formation of Si(OH)4 and SnF4 from HF and SnF3(OSi(OH)3) in an aqueous medium, undissociated molecules at 1 mol/L in pure water, no explicit solvent / PBE0-D3(BJ)/SMD//B3LYP-D4 (remark: checked against only a few measurements; the continuum hydrates HF too weakly) / ΔG at 25 °C: -12.0 kJ mol⁻¹
defect complex of N_O and H near the interface of amorphous HfO2 on amorphous InGaZn4O7, 0.5 Å into the amorphous InGaZn4O7 from interface 1 / hybrid DFT (HSE06) (remark: one site in one model; the defect moves or rebonds away from this site; the passivant doesn't stay bonded at the defect; a nearby site is lower; a lower state of another sort isn't counted; includes a wider rearrangement of the stack; its depth differs with its charge; not checked against measurements) / binding energy Eb referenced to an isolated H atom, positive for a bound state, with the defect charge unchanged at +4: 3.63 eV
reaction AlBr* → Al* + Br* on Al-terminated D023-ZrAl3(110) / harmonic transition-state theory on r2SCAN+rVV10//rev-vdW-DF2 (remark: the same calculation in rev-vdW-DF2 missed its lab check on barriers) / log10 kf(200 °C) in s⁻¹: 8.6 / log10 kf(300 °C) in s⁻¹: 9.2 / log10 kf(400 °C) in s⁻¹: 9.7 / log10 kb (s⁻¹ per site, unit coverages) at 300 °C: 6.3 / log10 of the reactive sticking coefficient at 300 °C: 0.0
WC in P-6m2, free-standing 0.97 nm diameter [10-10] nanowire, 36 atoms per repeat, as W18C18 / RPBE on rescaled r2SCAN geometries (remark: functionals differ widely on its moments) / max. site magnetic moment: 0.00 μB
amorphous gallium zinc oxide with an atomic Ga:Zn ratio of 2:1, O atom (of a hydroxyl; neighbours Ga at 1.89 Å (which has 4 O), Ga at 1.89 Å (4 O); H at 1.048 Å; 1.05 Å from the defect) at interstitial H (charge +1; as a hydroxyl; nearest metals Ga at 2.2 Å, Ga at 2.3 Å, Ga at 2.6 Å, Ga at 2.8 Å and Ga at 3.4 Å), 1 eV broadening, energy scale calibrated to ZnO's measured peak / r2SCAN with half a core hole (remark: such values missed their lab check; a learned potential made the glass) / X-ray absorption onset E_onset at the O K edge (0.25 Mb criterion): 533.99 eV / absorption-weighted mean photon energy ⟨E⟩ at the O K edge from 528 to 548 eV: 540.47 eV / position of the 1st of 2 absorption peaks at the O K edge: 538.3 eV / photon energy of O K-edge absorption peak 2 of 2: 542.0 eV
decomposition of SiH2I2* to SiH2I* + I* over silicon-terminated NbSi2(10-12) with preadsorbed bromine (6.5 atoms/nm²), 1.53 nm² cell / optB88-vdW//rev-vdW-DF2 (remark: the same calculation in rev-vdW-DF2 missed its lab check on clean surfaces' barriers; the surface itself rearranges; the layer rearranges into a higher form than its reference, and a lower one may exist; the barrier may be too low, as DFT didn't follow the whole path; it binds differently on the clean surface) / difference in gas-referenced transition-state energy between the covered and clean surfaces (covered − clean): 2.57 eV
AlP (aluminum monophosphide) in F-43m, #216, decohesion between adjacent (111) planes, with a stepped cut in a cell of 7.74 × 7.74 Å at 60° / HSE06 on r2SCAN geometries (remark: not checked against measurements; may depend on the slab's thickness) / relaxed W_sep (two-surface total, lowest-energy r2SCAN geometry found): 2.36 J/m^2
interstitial Mn inside the layer in free-standing monolayer 2H-MoTe2 / rev-vdW-DF2 (remark: not checked against measurements) / binding energy of the free neutral atom to the sheet (positive if bound): 2.87 eV
first transition state in the aqueous cleavage of the Si-H bond of SiH(GeH3)(OH)-H (a cluster model of SiGe) by HF2⁻, 3 further explicit waters, etchant at 1 mol/L, associative path; at this point: Si-F forms / B3LYP-D4/C-PCM / interatomic distance r(Si-H) for the bond to the departing group: 1.482 Å / abs(ν_imag): 145 cm⁻¹ / r(Si–F, forming): 2.320 Å / attack angle relative to the bond to the leaving group: 79 °
polar Pca2_1 Hf0.5Zr0.5O2(001) slab between two RuAl(110) electrodes held at the same potential, 8 cation planes thick, ordered alloy, CsCl-type RuAl strained to fit the film, abrupt single-domain model, polarization counted from cubic fluorite, with 1/2 O added for each outermost cation at its top interface, polarized away from the top interface / r2SCAN+rVV10 (remark: not checked against measurements) / fraction of the bulk out-of-plane polarization retained at the center of the film: 100 %
monoclinic HfO2 in P21/c, Al on Hf's site next to Nb on Hf's site, charge -1, spin 1/2, about C1 symmetry / PBEsol on HSE06 geometries / total spin-up minus spin-down population of the Al atoms: 0.00 electrons / total spin-up minus spin-down population of the Hf atoms: 0.10 electrons / total spin-up minus spin-down population of the Nb atoms: 0.67 electrons / total spin-up minus spin-down population of the O atoms: 0.24 electrons
the reaction O2* → 2 O* on Ru(10-15) precovered with 2.4 Me-amd per nm², 1.69 nm² cell, Me-amd: N,N'-dimethylacetamidinate / harmonic transition-state theory on r2SCAN+rVV10//rev-vdW-DF2 (remark: the same calculation in rev-vdW-DF2 missed its lab check on clean surfaces' barriers) / log10 kb (s⁻¹ per site, unit coverages) at 300 °C: -20.0
4H-SiC (space group P6₃mc) with 1.56% of the C atoms replaced by Tl (7.6×10²⁰ cm⁻³), periodic array of neutral dopants, site beside 4 Si (hexagonal), at the undoped r2SCAN lattice, site symmetry 3m, no spin-orbit coupling / HSE06 on r2SCAN geometries (remark: not checked against measurements) / calculated host bandgap before doping: 3.136 eV
regular network Al-O bond near the interface of a-Si3N4 with an a-Al2O3 overlayer, 1.1 Å into the amorphous Al2O3 from interface 1, total charge 0, reaction: Al-O + H2 → Al-H + H-O / DFT (r2SCAN) (remark: one path at one site in one model; only H's modes are counted, with one too many at the saddle; not checked against measurements) / zero-point energy contribution to the forward reaction barrier for hydrogen (¹H): 0.055 eV / ZPE correction to the forward barrier (D): 0.039 eV / zero-point vibrational energy correction to the reverse activation barrier, ordinary hydrogen (¹H): -0.042 eV / zero-point contribution to the barrier of the back reaction with deuterium: -0.029 eV / zero-point energy of the products minus that of the reactants, with hydrogen: 0.097 eV / ΔZPE of reaction for D: 0.069 eV
GaN (gallium mononitride), N self-interstitial adjacent to a Fe substitutional on Ga (N_i–Fe_Ga), charge +2, spin 2, about C1 symmetry, nucleus: Fe with 5 N at 1.93 to 2.04 Å, part of the defect and with the most spin / r2SCAN on HSE06 geometries (remark: may be spin-contaminated) / N↑ − N↓ in the atom's Voronoi cell: 3.542 electrons
CH(ads) on Si-terminated t-WSi2(112) (O precoverage = 12.1 nm⁻²), 1.24 nm² cell / rev-vdW-DF2 (remark: this method missed its lab check on clean surfaces; the surface itself rearranges; the layer rearranges into a higher form than its reference, and a lower one may exist; may include a further rebuilding of the surface) / formation energy (reference species: CH4(g), H2(g)): 1.63 eV / coverage-induced change in adsorption energy from the clean surface (positive if weaker): 0.86 eV